The adsorbed product of the step N-Ti(NMe2)3* + NH3 → N-Ti(NH2)(NMe2)2* + HNMe2 (earlier: Ti(NMe2)4 binds at N-H and loses NMe2 as HNMe2) on (0001) surface of β-Si<sub>3</sub>N<sub>4</sub> with NH<sub>2</sub> and NH coverages of 6.0 and 6.0 nm⁻² (adsorption density 0.67 nm⁻²) was studied in r2SCAN on r2SCAN+rVV10 geometries (remark: the product may have lower forms), where its vacuum level with the adsorbate relative to that of the adsorbate-free surface equals 0.05 eV.
Reacted CO2 (turned into CHO3 (with OH from the slab, on Al)) on OH-terminated amorphous Al<sub>2</sub>O<sub>3</sub> (7.2 OH nm⁻²) (adsorption density 0.90 nm⁻²) was studied in r2SCAN on r2SCAN+rVV10 geometries (remark: one small patch, and a learned potential made the glass; the surface is metastable, as it has a lower form; other products may be lower), where its vacuum level with the adsorbate relative to that of the adsorbate-free surface equals 0.03 eV.
Within r2SCAN on r2SCAN+rVV10 geometries, reacted HNCO (turned into CH2NO2 (with OH from the slab, on Si)) on α-cristobalite SiO2(101) with 4.9 single silanols per nm² (coverage 0.61 per nm²) (remark: other products may be lower) is found to have a vacuum level with the adsorbate relative to that of the adsorbate-free surface of -0.10 eV.
The adsorbed product of the step O-H* + O-HfI3* → (O)2HfI2* + HI (earlier: HfI4 binds at O-H and loses I as HI) on OH-terminated m-HfO<sub>2</sub>(-111) (terminal OH: 2.3 nm⁻², bridging OH: 2.3 nm⁻²) (adsorption density 0.76 nm⁻²) was studied in r2SCAN on r2SCAN+rVV10 geometries (remark: the product may have lower forms), where its vacuum level with the adsorbate relative to that of the adsorbate-free surface equals 0.97 eV.
Within r2SCAN on r2SCAN+rVV10 geometries, reacted SiF2 (inserted into a surface Si-Si bond) on Si(100)-(2×1), with one H on each dimer atom (coverage 0.85 per nm²) (remark: other products may be lower) is found to have a vacuum level with the adsorbate relative to that of the adsorbate-free surface of 0.36 eV.
Within r2SCAN on r2SCAN+rVV10 geometries, intact adsorbed N2O on bare non-crystalline InGaZnO<sub>4</sub> (adsorption density 0.86 nm⁻²) (remark: one small patch, and a learned potential made the glass) is found to have a vacuum level with the adsorbate relative to that of the adsorbate-free surface of -0.52 eV.
Intact adsorbed EtOH on bare GaAs(110) (coverage 0.74 per nm²) was studied in r2SCAN on r2SCAN+rVV10 geometries, where its vacuum level with the adsorbate relative to that of the adsorbate-free surface equals -0.62 eV.
Within r2SCAN on r2SCAN+rVV10 geometries, reacted F2 (split into F (on P) and F (on In)) on bare InP(110) surface (adsorption density 0.68 nm⁻²) (remark: other products may be lower) is found to have a vacuum level with the adsorbate relative to that of the adsorbate-free surface of 0.40 eV.
Within r2SCAN on r2SCAN+rVV10 geometries, reacted SF6 (split into F3S (on N) and 3 × F (on Al)) on bare AlN(10-10) surface (adsorption density 1.08 nm⁻²) (remark: other products may be lower) is found to have a vacuum level with the adsorbate relative to that of the adsorbate-free surface of 0.47 eV.